Compound & Space group & Case & Functional & Remark & Binding energy E$_b$ for La$_{Hf}^{•}$ + Zr$_{Hf}^{×}$ → (La$_{Hf}$-Zr$_{Hf}$)$^{•}$ (isolated defects minus complex) [eV] \\
\hline
HfO$_2$ & Pca2$_1$, no. 29 & (La$_{Hf}$–Zr$_{Hf}$) defect complex & PBE0 & the host may rearrange around La_Hf–Zr_Hf(+1); the host may rearrange around La_Hf(+1) & -0.01 \\